VCaBaF₆ (P3̄1c) was studied in r2SCAN+U, where its bulk modulus equals 58 GPa.

ZrGe₂F₈ (C2/m) was studied in r2SCAN+rVV10 (remark: elastically unstable), where its single-crystal elastic constant C44 equals 1.2 GPa, its single-crystal elastic constant C55 equals 12.6 GPa, its single-crystal elastic constant C66 equals 2.5 GPa, its single-crystal elastic constant C15 equals 0.7 GPa, its single-crystal elastic constant C25 equals 5.2 GPa and its single-crystal elastic constant C35 equals 0.8 GPa.

HfCu₄S₄ (I4̄2m) was studied in r2SCAN meta-GGA, where its energy separation between the two highest valence bands equals 0.00 eV.

Cr4Rh3Pt (Pmma) was studied in r2SCAN meta-GGA, where its number of electrons in occupied 3d states per Cr atom equals 4.9, its normalized first moment of the occupied Cr 3d projected density of states about EF equals -2.09 eV, its number of electrons in occupied 4d states per Rh atom equals 8.3, its normalized first moment of the occupied Rh 4d projected density of states about EF equals -2.89 eV, its number of electrons in occupied 5d states per Pt atom equals 8.9 and its normalized first moment of the occupied Pt 5d projected density of states about EF equals -4.12 eV.

Within r2SCAN meta-GGA, Ni₂Zr₂Hf (P4/mbm) is found to have a volume-normalised absorption cross-section of a small spherical particle in water over 400–700 nm of 16 μm²/μm³ and a volume-normalised absorption cross-section of a small spherical particle in water over 700–1350 nm of 3.9 μm²/μm³.

Within r2SCAN meta-GGA, Tl₂B₄O₅(OH)₄·H₂O (P1̄) is found to have a mean Tl Bader volume of 29.8 Å³, a mean H Bader volume of 1.8 Å³, a mean B Bader volume of 1.4 Å³ and a mean O Bader volume of 16.0 Å³.

Within r2SCAN meta-GGA, Bi2MgTiO6 (P4mm) is found to have an electron effective mass in the ab plane of 0.35 m0 and an electron effective mass me* along the c direction of 0.41 m0.

ZrTiIr2As2 (Pm) was studied in r2SCAN meta-GGA, where its number of electrons in occupied 4s states per As atom equals 1.6, its band center ε_4s − E_VBM of occupied As states equals -11.73 eV, its number of electrons in occupied 4p states per As atom equals 3.7 and its band center ε_4p − E_VBM of occupied As states equals -3.93 eV.

Within r2SCAN meta-GGA, AlZnHf (P6̄m2) is found to have an enthalpy of formation of -0.4 eV/atom.

Hf3Ir2Zn (P4/mmm) was studied in r2SCAN meta-GGA, where its mean Hf Bader volume equals 13.5 Å³, its mean Ir Bader volume equals 23.1 Å³ and its mean Zn Bader volume equals 18.2 Å³.

Al₅Ni₂Zr (I4/mmm) was studied in r2SCAN meta-GGA, where its absolute value of eQV_zz/h at the nickel nucleus equals 5.33 MHz and its frequency of the uppermost Ni NQR line equals 2.67 MHz.

Within r2SCAN meta-GGA, AgPtSb (F4̄3m) is found to have a reflectance dip wavelength of 490 nm and a reflectance at the dip of 27 %.

Within r2SCAN+rVV10, Ta3WSe8 (Cm) is found to have a net μ_spin (SOC) of 0.87 μB per formula unit.

Cr₃TeI₇ (P3m1) was studied in HSE06 hybrid DFT, where its calculated lowest direct bandgap equals 1.60 eV and its calculated E_gap with SO coupling equals 1.01 eV.

Within r2SCAN meta-GGA, ZnNi₂Mg (P4/mmm) is found to have a real dielectric function ε1(633 nm) of -8.5 and an ε″(633 nm) of 14.

Within r2SCAN meta-GGA, GaNiNd₃S₇ (P6₃) is found to have an enthalpy of formation of -1.8 eV/atom.

Within HSE06 hybrid DFT, Ag₂CsAsO₄ (I4̄2m) is found to have a calculated Eg of 2.4 eV.

Np₃TlNa₂Se₆ (C2/m) was studied in r2SCAN+rVV10, where its minimum neptunium–selenium bond distance d_min equals 2.91 angstrom, its minimum sodium–selenium bond distance d_min equals 3.11 angstrom and its minimum thallium–selenium bond distance d_min equals 3.18 angstrom.

Within r2SCAN+U, V₄TiMnO₁₂ (C2) is found to have a conduction-band effective mass of 6.80 m0.

Within r2SCAN meta-GGA, Ni₂Mg₃Y₄ (P2/m) is found to have an average volume per atom of 24 Å³ per atom.

AlNi₃O₆ (P3̄m1) was studied in HSE06 hybrid DFT, where its maximum absolute local magnetic moment on Ni (atomic-sphere integration) equals 1.70 μB and its maximum absolute local magnetic moment on O (atomic-sphere integration) equals 0.24 μB.

Nb₂BaRb₂O₇ (C2/m) was studied in r2SCAN meta-GGA, where its conduction-band effective mass equals 0.61 m0.

NiTb₆Br₁₀ (P1̄) was studied in r2SCAN+rVV10, where its energy separation between the two highest valence bands equals 0.11 eV.

Within r2SCAN meta-GGA, PdNi₂V₂ (P4/mbm) is found to have a V 3d partial density of states at the Fermi level per eV per V atom of 0.66, a Ni 3d partial density of states at the Fermi level per eV per Ni atom of 0.27 and a Pd 4d partial density of states at the Fermi level per eV per Pd atom of 0.22.